Calculated properties

formula  space group  system  method  electron affinity χ [eV]
ordered Si₀.₅Sn₀.₅(101̄0)  No. 186  d_slab = 11.1 Å, hydrogen termination  HSE06@PBE  3.39